Simulation summary

| crystal | symmetry | case | theory | remark | result |
|---|---|---|---|---|---|
| wurtzite ZnO | P63mc | Al on Zn's site next to Cu on Zn's site, charge +1, spin 1/2, about Cs symmetry | PBEsol on HSE06 geometries | - | spin population summed over all Al atoms 0.00 electrons; spin population summed over all Cu atoms 0.58 electrons; spin population summed over all O atoms 0.37 electrons; spin population summed over all Zn atoms 0.05 electrons |
| a-In–Ga–Zn–O with cation ratio In:Ga:Zn = 2:3:1 | - | O atom (bonded to 2 Ga; 3.66 Å from the defect) at interstitial H (charge -1; as H on metal; nearest metals Zn at 1.6 Å, Ga at 1.7 Å, Ga at 3.2 Å, Ga at 3.5 Å and Zn at 3.6 Å) | HSE06 on r2SCAN geometries | such values missed their lab check; a learned potential made the glass; usually not the lowest form at this charge | oxygen-17 quadrupolar coupling C_Q 5.12 MHz |
| tetragonal P42/nmc Hf0.5Zr0.5O2 with Sc substituting 6.25% of the cation sites and Cl substituting 3.12% of the anion sites | - | fully relaxed, single Hf15Zr15Sc2O62Cl2 SQS | r2SCAN | the same calculation in r2SCAN+rVV10 missed its lab check; the tetragonal cell is distorted, and is tetragonal only on average | relative energy (polar Pca2_1 phase = 0) 40.2 meV per formula unit |
| tetragonal (P42/nmc) Hf0.25Zr0.75O2 with Sc on 12.5% of the cation sites and compensating vacancies on 3.12% of the O sites | - | stress-free, one quasi-random Zr21Hf7Sc4O62 cell | PBEsol | the same calculation in r2SCAN+rVV10 missed its lab check | tr(ε^S)/3 (static, relative) 41.7; minimum principal static dielectric constant (clamped, constant strain) 23.0; intermediate principal static κ at fixed strain 45.6; largest eigenvalue of the static dielectric tensor at fixed strain 56.4 |
| iridium monosilicide | Pnma | vacancy-assisted indium migration, at a Si lattice site with a paired Si vacancy, cell axes ordered b < a < c | RPBE on r2SCAN geometries | not checked against measurements | solute–vacancy binding enthalpy at 0 K (positive when the pair is bound) 0.43 eV |
| vitreous SnO2 | - | one triplet O2 molecule, at the minimum-energy site of one simulation cell, centre 2.67 Å from the closest atom of the guest-free glass, closest contact O···O = 2.63 Å | PBE0-D3(BJ) on r2SCAN+rVV10 geometries | not checked against measurements; a learned potential made the glass; the search can miss sites where the gas takes an electron or reacts | insertion energy (from the gas phase, negative when bound) -0.01 eV |
| a-In–Ga–Zn–O with cation ratio In:Ga:Zn = 4:1:1 | - | O atom (bonded to 4 In; 2.80 Å from the defect) at an O vacancy holding two H (charge 0; as two H on metals; the missing O was bonded to 4 In; nearest metals In at 2.1 Å, In at 2.2 Å, In at 2.3 Å, In at 2.4 Å and Ga at 3.2 Å) | r2SCAN | not checked against measurements; a learned potential made the glass; with the core hole its sign may differ | O 1s BE shift (initial state only) vs. mean O BE of the defect-free film 0.03 eV; initial-state O 1s core-level shift (CLS) from the same atom's binding energy in the pristine structure -0.14 eV |
| RhAl | Pm-3m | Au migration by the vacancy mechanism, on Rh's site, paired with a vacancy of Rh | r2SCAN | this method missed its lab check; an upper bound | Q at fixed vacancy concentration 3.24 eV |
| 4H-SiC | P63mc | Ge on Si's site next to O on C's site, in its lowest form at each charge | HSE06 | not checked against measurements | minimum principal component of the elastic dipole tensor, charge state +2, Fermi level at the valence band maximum (positive for expansion) -2.2 eV; elastic dipole tensor, middle principal component, q = +2, EF at VBM, positive if the defect expands the lattice 4.7 eV; maximum eigenvalue of the elastic dipole tensor Pij for q = +2 and EF = E_VBM (positive = expansive) 4.7 eV |
| platinum dialuminide | Fm-3m | vacancy-assisted silver migration, substitutional on the Al site, paired with V_Al | r2SCAN | - | Bader charge of Ag in the lowest-energy configuration -0.07 e; μ(Ag) in the lowest-energy state 0 Bohr magnetons; defect relaxation volume in the ground state -0.7 Å3; shortest Ag-Pt distance in the lowest-energy state 2.67 Å; shortest Ag-Al distance in the lowest-energy state 2.93 Å |
| amorphous In-Ga mixed oxide with a molar In-to-Ga ratio of 2:1 | - | In atom (bonded to 6 O; 3.51 Å from the defect) at interstitial H (charge -1; as a hydroxyl; nearest metals In at 2.4 Å, In at 2.5 Å, In at 2.5 Å, In at 2.9 Å and Ga at 3.2 Å) | LAK on r2SCAN geometries | such values missed their lab check, which had only other elements; a learned potential made the glass; it may ionize in a larger cell; metals trap two of the electrons, and in HSE06 such forms are almost never as stable as charge +1; includes a lasting rearrangement of the glass | ¹¹⁵In quadrupolar coupling constant C_Q 234 MHz |
| pristine iridium (111) substrate | - | C atom (bonded to 3 H and O; one of 4 alike) of intact adsorbed Ti(OMe)4, adsorbate coverage of 0.98 per nm² | r2SCAN ΔSCF on r2SCAN+rVV10 geometries | not checked against measurements | core-level C 1s binding-energy shift (relative to C bonded to 3 H and O in gaseous Ti(OMe)4, after adding the adsorbate-free surface's work function) -0.44 eV; initial-state part of the C 1s shift (relative to C bonded to 3 H and O in gaseous Ti(OMe)4, after adding the adsorbate-free surface's work function) 1.27 eV; final-state (screening) part of the C 1s shift (relative to C bonded to 3 H and O in gaseous Ti(OMe)4, after adding the adsorbate-free surface's work function) -1.71 eV |